Q: What does r²SCAN give for L12 MnPt3 in Pm-3m, cubic?
A: The transport spin polarisation P_t is 26 %, the smallest principal plasma frequency is 6.19 eV, the largest principal plasma frequency is 6.19 eV, the resistivity–mean free path product is 7.9 10⁻¹⁶ Ω m², the ρλ figure of merit along the optimum axis is 7.9 10⁻¹⁶ Ω m² and the resistivity–mean free path product along the least favorable axis is 7.9 10⁻¹⁶ Ω m².

Q: What does r²SCAN give for LiMnSe2 in P3m1?
A: The transport spin polarisation P_t is 100 %, the smallest principal plasma frequency is 1.63 eV, the largest principal plasma frequency is 2.80 eV, the resistivity–mean free path product is 28.3 10⁻¹⁶ Ω m², the ρλ figure of merit along the optimum axis is 22.3 10⁻¹⁶ Ω m² and the resistivity–mean free path product along the least favorable axis is 62.7 10⁻¹⁶ Ω m².